First-principles data

At the ωB97M-V//r2SCAN+rVV10 level, HfCp2Me2 adsorbed on Si(100)-(2×1), with one OH and one H on each dimer, and every OH on the same side of the row (coverage 0.85 per nm², intact) (remark: not checked against measurements) shows an adsorption energy (negative if bound) of -0.86 eV.
At the rev-vdW-DF2 level, the cyclo[CH2CHCHCHCH2CHCHCH] surface species on rhodium (111) shows a net Bader charge on the adsorbate of -0.21 e, a work function change on adsorption (one adsorbate per 1.01 nm²) of -1.19 eV and a highest harmonic wavenumber of the adsorbate of 2969 cm-1.
At the DFT (LDA) level, Bi-substituted Pbca HfO2 (antipolar orthorhombic), Bi/(all cations) = 12.5%, compensating O vacancy site fraction = 3.12% (fully relaxed, single Hf28Bi4O62 SQS) (remark: not checked against measurements) shows a shortest edge of the pseudocubic cell of 5.031 Å, a middle edge of the pseudocubic cell of 5.073 Å and a longest edge of the pseudocubic cell of 5.206 Å.
At the scalar-relativistic r2SCAN level, an isolated pair of neutral Sb and Lu atoms (lowest electronic state found, relative to the separate atoms) (remark: not checked against measurements) shows an interaction energy (1.5 Å apart) of 34.93 eV, an interaction energy (1.6 Å apart) of 23.00 eV, an interaction energy (1.8 Å apart) of 9.285 eV, an interaction energy (2 Å apart) of 2.544 eV, an interaction energy (2.2 Å apart) of -0.685 eV and an interaction energy (2.4 Å apart) of -1.991 eV.
According to rev-vdW-DF2, BHN(CH3)2* → BN(CH3)2* + H* on Mo(111) has a B-H distance in the transition state (breaking bond) of 1.71 Å, a magnitude of the transition state's imaginary frequency (rigid slab) of 613 cm-1, a net Bader charge on the adsorbate in the transition state of -0.84 e and a zero-point correction to the forward barrier of -0.10 eV.
At the CCSD(T)//ωB97X-D3(BJ) level, the gas-phase dissociative ionization e⁻ + SiMeI2 → SiI2⁺ + CH3 + 2 e⁻ (remark: not checked against measurements) shows a thermochemical threshold energy at 0 K of 10.76 eV.
According to RPBE + Boltzmann transport, orthorhombic PdSi (remark: the same calculation in r2SCAN missed its lab check) has a phonon-limited resistivity at 673 K (along a) of 33.0 μΩ cm, a phonon-limited resistivity at 673 K (along b) of 45.8 μΩ cm, a phonon-limited resistivity at 673 K (along c) of 44.8 μΩ cm and a phonon-limited resistivity at 673 K (averaged over directions) of 40.3 μΩ cm.
At the PBEsol + dilute-defect thermodynamics with r2SCAN vibrations level, interstitial Al in Al3Hf in I4/mmm, #139 (Al-Al dumbbell on the Al site, approximately along ⟨001⟩, D0_22 structure) (remark: not checked against measurements) shows a log10 of the equilibrium concentration per lattice site at 400 °C (stoichiometric crystal) of -8.2, a log10 of the equilibrium concentration per lattice site at 400 °C (0.2 at.% excess Al) of -5.7 and a log10 of the equilibrium concentration per lattice site at 400 °C (0.2 at.% excess Hf) of -9.8.
At the HSE06 on r2SCAN geometries level, an In atom (bonded to 6 O at 2.15 to 2.25 Å) in amorphous In-Ga-Zn-O (In:Ga:Zn = 4:2:3) (no defects, quench #3) (remark: such values missed their lab check, which had only other elements; a learned potential made the glass; the sign means little, as η is near 1) shows a quadrupole coupling C_Q of ¹¹⁵In of -90 MHz.
According to r2SCAN+rVV10//rev-vdW-DF2, CH3C(CH2)NH2 adsorbed on Ni-terminated δ-Ni2Si(100) (axes b < a < c) (remark: the same calculation in rev-vdW-DF2 missed its lab check on binding energies) has a harmonic free energy of adsorption at 10 Pa (200 °C) of -0.72 eV, a harmonic free energy of adsorption at 10 Pa (300 °C) of -0.43 eV and a harmonic free energy of adsorption at 10 Pa (400 °C) of -0.15 eV.
According to r2SCAN+rVV10, the reaction Si-F + HF → Si-F + HF of one molecule with one Si-F bond in fluorosilicate glass (SiOF) with 7% F (modelled as Si36F8O68) (at one 1.58 Å bond picked for a low transition state, with the attacked Si bonded to F at 1.58, O at 1.60, O at 1.61 and O at 1.61 Å, and the leaving F to Si at 1.58 Å, the 2nd of 2 such) (remark: barely checked against measurements; the glass is a bond-switching model; probably about 0.2 eV too low, to judge by coupled cluster on molecules) has a transition-state energy (relative to the free gas and the empty glass) of 1.03 eV and an activation barrier (from the molecule's lowest state beside the bond) of 1.50 eV.
At the DFT-r2SCAN level, a free-standing 0.43 nm thick (0001) film of TaN in P-6m2 (3 atomic layers, both faces Ta-terminated) (remark: magnetic here, unlike the bulk, perhaps spuriously; functionals differ widely on its moments) shows a density of states at the Fermi level of 0.825 states/(eV atom).